Calculated properties

skutterudite cobalt triarsenide, electrons as charge carriers
functional: r2SCAN + SOC
remark: The undoped crystal's own electrons and holes change the coefficient by 10 μV/K or more up to 10¹⁹ per cm³ at 300 K, up to 10²⁰ at 600 K and up to 10²⁰ at 900 K, and the second set's often at heavier doping and lower temperature too. Those values, of which some even have their sign reversed, hang on the gap, and on giving electrons and holes the same relaxation time. r2SCAN usually makes a gap too narrow. HSE06 gives these bands a gap of 0.58 eV
900 K Seebeck coefficient when doped to 1e+18 carriers per cubic centimeter: 74 uV/K
900 K Seebeck coefficient when doped to 1e+19 carriers per cubic centimeter: 45 uV/K
900 K Seebeck coefficient when doped to 1e+20 carriers per cubic centimeter: -230 uV/K
900 K Seebeck coefficient when doped to 1e+21 carriers per cubic centimeter: -208 uV/K

CuY3O6 in P-1, electrons as charge carriers
functional: HSE06 + SOC
900 K Seebeck coefficient when doped to 1e+18 carriers per cubic centimeter: -747 uV/K
900 K Seebeck coefficient when doped to 1e+19 carriers per cubic centimeter: -548 uV/K
900 K Seebeck coefficient when doped to 1e+20 carriers per cubic centimeter: -350 uV/K
900 K Seebeck coefficient when doped to 1e+21 carriers per cubic centimeter: -155 uV/K

K5Te3 in I4/m, holes
functional: HSE06 + SOC
remark: The holes are so heavy that they may hop rather than move in bands, which the calculation assumes
900 K Seebeck coefficient when doped to 1e+18 carriers per cubic centimeter: -435 uV/K
900 K Seebeck coefficient when doped to 1e+19 carriers per cubic centimeter: -432 uV/K
900 K Seebeck coefficient when doped to 1e+20 carriers per cubic centimeter: 219 uV/K
900 K Seebeck coefficient when doped to 1e+21 carriers per cubic centimeter: 181 uV/K

HfInAgS4 in Imma, electrons as charge carriers
functional: r2SCAN + SOC
remark: The undoped crystal's own electrons and holes change the coefficient by 10 μV/K or more up to 10¹⁸ per cm³ at 900 K, and the second set's often at heavier doping and lower temperature too. Those values hang on the gap, and on giving electrons and holes the same relaxation time. r2SCAN usually makes a gap too narrow. HSE06 gives these bands a gap of 1.55 eV
900 K Seebeck coefficient when doped to 1e+18 carriers per cubic centimeter: -510 uV/K
900 K Seebeck coefficient when doped to 1e+19 carriers per cubic centimeter: -350 uV/K
900 K Seebeck coefficient when doped to 1e+20 carriers per cubic centimeter: -181 uV/K
900 K Seebeck coefficient when doped to 1e+21 carriers per cubic centimeter: -100 uV/K

ordered Mg0.5Hg0.5S in Cm, electrons as charge carriers
functional: r2SCAN + SOC
900 K Seebeck coefficient when doped to 1e+18 carriers per cubic centimeter: -441 uV/K
900 K Seebeck coefficient when doped to 1e+19 carriers per cubic centimeter: -249 uV/K
900 K Seebeck coefficient when doped to 1e+20 carriers per cubic centimeter: -96 uV/K

Au2BaGeSe2S2 in C2, electrons as charge carriers
functional: r2SCAN + SOC
remark: The undoped crystal's own electrons and holes change the coefficient by 10 μV/K or more up to 10¹⁸ per cm³ at 900 K, and the second set's often at heavier doping and lower temperature too. Those values hang on the gap, and on giving electrons and holes the same relaxation time. r2SCAN usually makes a gap too narrow. HSE06 gives these bands a gap of 1.38 eV
900 K Seebeck coefficient when doped to 1e+18 carriers per cubic centimeter: -552 uV/K
900 K Seebeck coefficient when doped to 1e+19 carriers per cubic centimeter: -397 uV/K
900 K Seebeck coefficient when doped to 1e+20 carriers per cubic centimeter: -210 uV/K
900 K Seebeck coefficient when doped to 1e+21 carriers per cubic centimeter: -82 uV/K

InAuS2 in P63/mmc, p-type carriers
functional: r2SCAN + SOC
remark: The undoped crystal's own electrons and holes change the coefficient by 10 μV/K or more up to 10¹⁸ per cm³ at 900 K, and the second set's often at heavier doping and lower temperature too. Those values hang on the gap, and on giving electrons and holes the same relaxation time. r2SCAN usually makes a gap too narrow. HSE06 gives these bands a gap of 1.82 eV
900 K Seebeck coefficient when doped to 1e+18 carriers per cubic centimeter: 757 uV/K
900 K Seebeck coefficient when doped to 1e+19 carriers per cubic centimeter: 569 uV/K
900 K Seebeck coefficient when doped to 1e+20 carriers per cubic centimeter: 371 uV/K
900 K Seebeck coefficient when doped to 1e+21 carriers per cubic centimeter: 176 uV/K

Ba2Ge5N8 in Pmn21, holes
functional: r2SCAN + SOC
900 K Seebeck coefficient when doped to 1e+18 carriers per cubic centimeter: 766 uV/K
900 K Seebeck coefficient when doped to 1e+19 carriers per cubic centimeter: 568 uV/K
900 K Seebeck coefficient when doped to 1e+20 carriers per cubic centimeter: 369 uV/K
900 K Seebeck coefficient when doped to 1e+21 carriers per cubic centimeter: 169 uV/K

germanium monosulfide in P21/m, p-type carriers
functional: HSE06 + SOC
900 K Seebeck coefficient when doped to 1e+18 carriers per cubic centimeter: 107 uV/K
900 K Seebeck coefficient when doped to 1e+19 carriers per cubic centimeter: 333 uV/K
900 K Seebeck coefficient when doped to 1e+20 carriers per cubic centimeter: 192 uV/K
900 K Seebeck coefficient when doped to 1e+21 carriers per cubic centimeter: 122 uV/K

antiperovskite InSc3C, p-type carriers
functional: r2SCAN + SOC
remark: The undoped crystal's own electrons and holes change the coefficient by 10 μV/K or more up to 10²⁰ per cm³ at 300 K, up to 10²⁰ at 600 K and up to 10²¹ at 900 K, and the second set's often at heavier doping and lower temperature too. Those values, of which some even have their sign reversed, hang on the overlap, and on giving electrons and holes the same relaxation time. r2SCAN can close a real gap. HSE06 gives these bands no gap
900 K Seebeck coefficient when doped to 1e+18 carriers per cubic centimeter: -11 uV/K
900 K Seebeck coefficient when doped to 1e+19 carriers per cubic centimeter: -9 uV/K
900 K Seebeck coefficient when doped to 1e+20 carriers per cubic centimeter: 9 uV/K
900 K Seebeck coefficient when doped to 1e+21 carriers per cubic centimeter: 106 uV/K

CuScSi in P-62m, p-type carriers
functional: r2SCAN + SOC
remark: The undoped crystal's own electrons and holes change the coefficient by 10 μV/K or more up to 10²¹ per cm³ at 300 K, up to 10²¹ at 600 K and up to 10²¹ at 900 K, and the second set's often at heavier doping and lower temperature too. Those values, of which some even have their sign reversed, hang on the overlap, and on giving electrons and holes the same relaxation time. r2SCAN can close a real gap. HSE06 gives these bands no gap
900 K Seebeck coefficient when doped to 1e+18 carriers per cubic centimeter: -4 uV/K
900 K Seebeck coefficient when doped to 1e+19 carriers per cubic centimeter: -4 uV/K
900 K Seebeck coefficient when doped to 1e+20 carriers per cubic centimeter: -3 uV/K
900 K Seebeck coefficient when doped to 1e+21 carriers per cubic centimeter: 11 uV/K

BeCdS2 in I-42d, electrons as charge carriers
functional: HSE06 + SOC
900 K Seebeck coefficient when doped to 1e+18 carriers per cubic centimeter: -479 uV/K
900 K Seebeck coefficient when doped to 1e+19 carriers per cubic centimeter: -285 uV/K
900 K Seebeck coefficient when doped to 1e+20 carriers per cubic centimeter: -122 uV/K